Fe3Rh (space group P4/mmm, No. 123) by r2SCAN → ΔEf -0.17 eV atom⁻¹
Mn2Fe3Al4 (space group I4/mmm) by r2SCAN → ΔEf -0.22 eV atom⁻¹
bronze-phase titania by HSE06 → ΔEf -3.21 eV atom⁻¹; vs experimental value: TiO2 (phase not stated): formation enthalpy = -944.7 kJ/mol (298 K)
alpha-boron trioxide (space group P3_121, No. 152) by r2SCAN → ΔEf -2.54 eV atom⁻¹; vs experimental value: formation enthalpy = -1272.8 kJ/mol (α (hexagonal), single crystal)
ferrous oxide (space group C2/c, No. 15) by r2SCAN+U → ΔEf -1.43 eV atom⁻¹; vs experimental value: FeO (Fm-3m): formation enthalpy = -64.3 kcal/mol (291 K)
tetragonal Ru2Si3 (space group P-4c2) by HSE06 → ΔEf -0.78 eV atom⁻¹
CoNiSi4 (space group P4/mmm) by r2SCAN → ΔEf -0.42 eV atom⁻¹
O6Sr2TeZn (space group I4/m, No. 87) by r2SCAN → ΔEf -2.23 eV atom⁻¹